Simulation summary

[DFT-r2SCAN] Sc3IrGa5 (space group Amm2): abs. cross section per particle volume (small sphere in water, 400–700 nm) = 12 μm²/μm³, abs. cross section per particle volume (small sphere in water, 700–1350 nm) = 4.2 μm²/μm³
[r²SCAN+rVV10] Ba3I2Tl (space group Immm): abs. cross section per particle volume (small sphere in water, 400–700 nm) = 25 μm²/μm³, abs. cross section per particle volume (small sphere in water, 700–1350 nm) = 12 μm²/μm³
[DFT-r2SCAN] CaLaAg3 (space group Cmcm): abs. cross section per particle volume (small sphere in water, 400–700 nm) = 41 μm²/μm³, abs. cross section per particle volume (small sphere in water, 700–1350 nm) = 4.5 μm²/μm³
[DFT-r2SCAN] Sc2RhAg (space group P4/mmm): abs. cross section per particle volume (small sphere in water, 400–700 nm) = 24 μm²/μm³, abs. cross section per particle volume (small sphere in water, 700–1350 nm) = 8.5 μm²/μm³
[DFT-r2SCAN] CuMg6Pt5 (space group P2/m): abs. cross section per particle volume (small sphere in water, 400–700 nm) = 19 μm²/μm³, abs. cross section per particle volume (small sphere in water, 700–1350 nm) = 4.2 μm²/μm³
[r²SCAN+rVV10] Sr3Ni2Cu2Sb4 (space group P-3m1): abs. cross section per particle volume (small sphere in water, 400–700 nm) = 14 μm²/μm³, abs. cross section per particle volume (small sphere in water, 700–1350 nm) = 10 μm²/μm³
[DFT-r2SCAN] C2PbSSc4 (space group P-6m2): abs. cross section per particle volume (small sphere in water, 400–700 nm) = 16 μm²/μm³, abs. cross section per particle volume (small sphere in water, 700–1350 nm) = 6.1 μm²/μm³
[DFT-r2SCAN] Nb12Sn3Bi (space group Pmmm): abs. cross section per particle volume (small sphere in water, 400–700 nm) = 11 μm²/μm³, abs. cross section per particle volume (small sphere in water, 700–1350 nm) = 4.0 μm²/μm³
[DFT-r2SCAN] Ca2Mg3 (space group P4/mmm): abs. cross section per particle volume (small sphere in water, 400–700 nm) = 30 μm²/μm³, abs. cross section per particle volume (small sphere in water, 700–1350 nm) = 4.1 μm²/μm³
[DFT-r2SCAN] Ba2CaAlSn2 (space group Ibam): abs. cross section per particle volume (small sphere in water, 400–700 nm) = 13 μm²/μm³, abs. cross section per particle volume (small sphere in water, 700–1350 nm) = 4.9 μm²/μm³
[DFT-r2SCAN] GaMg (space group I4_1/a): abs. cross section per particle volume (small sphere in water, 400–700 nm) = 6.6 μm²/μm³, abs. cross section per particle volume (small sphere in water, 700–1350 nm) = 2.6 μm²/μm³
[DFT-r2SCAN] CaIn6Sn2 (space group P-3m1): abs. cross section per particle volume (small sphere in water, 400–700 nm) = 6.5 μm²/μm³, abs. cross section per particle volume (small sphere in water, 700–1350 nm) = 1.6 μm²/μm³
[DFT-r2SCAN] RhAgZn6 (space group Pmm2): abs. cross section per particle volume (small sphere in water, 400–700 nm) = 16 μm²/μm³, abs. cross section per particle volume (small sphere in water, 700–1350 nm) = 4.2 μm²/μm³
[DFT-r2SCAN] Al5Cu5Sc2 (space group Pmmm): abs. cross section per particle volume (small sphere in water, 400–700 nm) = 13 μm²/μm³, abs. cross section per particle volume (small sphere in water, 700–1350 nm) = 6.5 μm²/μm³
[r²SCAN+rVV10] Ge2La6SiTe3 (space group C2/m): abs. cross section per particle volume (small sphere in water, 400–700 nm) = 13 μm²/μm³, abs. cross section per particle volume (small sphere in water, 700–1350 nm) = 6.4 μm²/μm³
[DFT-r2SCAN] Ca3Ga4Ni2 (space group C2/m): abs. cross section per particle volume (small sphere in water, 400–700 nm) = 23 μm²/μm³, abs. cross section per particle volume (small sphere in water, 700–1350 nm) = 5.1 μm²/μm³
[DFT-r2SCAN] V2AlC MAX phase (space group P63/mmc): abs. cross section per particle volume (small sphere in water, 400–700 nm) = 11 μm²/μm³, abs. cross section per particle volume (small sphere in water, 700–1350 nm) = 6.5 μm²/μm³
[DFT-r2SCAN] COZr4 (space group P2/m): abs. cross section per particle volume (small sphere in water, 400–700 nm) = 16 μm²/μm³, abs. cross section per particle volume (small sphere in water, 700–1350 nm) = 6.0 μm²/μm³
[DFT-r2SCAN] BaPd2Si2 (space group C2/m): abs. cross section per particle volume (small sphere in water, 400–700 nm) = 22 μm²/μm³, abs. cross section per particle volume (small sphere in water, 700–1350 nm) = 8.1 μm²/μm³
[DFT-r2SCAN] Sc2CoAl8 (space group P4/mmm): abs. cross section per particle volume (small sphere in water, 400–700 nm) = 12 μm²/μm³, abs. cross section per particle volume (small sphere in water, 700–1350 nm) = 4.9 μm²/μm³
[DFT-r2SCAN] AgGa8Y2 (space group P4/mmm): abs. cross section per particle volume (small sphere in water, 400–700 nm) = 10 μm²/μm³, abs. cross section per particle volume (small sphere in water, 700–1350 nm) = 3.3 μm²/μm³
[DFT-r2SCAN] LaMg6Si2 (space group P4/mmm): abs. cross section per particle volume (small sphere in water, 400–700 nm) = 13 μm²/μm³, abs. cross section per particle volume (small sphere in water, 700–1350 nm) = 3.8 μm²/μm³
[DFT-r2SCAN] Ag4Ga2MgZn2 (space group C2/m): abs. cross section per particle volume (small sphere in water, 400–700 nm) = 9.1 μm²/μm³, abs. cross section per particle volume (small sphere in water, 700–1350 nm) = 2.5 μm²/μm³
[DFT-r2SCAN] Ca2Ni4PtAs3 (space group P-4m2): abs. cross section per particle volume (small sphere in water, 400–700 nm) = 26 μm²/μm³, abs. cross section per particle volume (small sphere in water, 700–1350 nm) = 6.4 μm²/μm³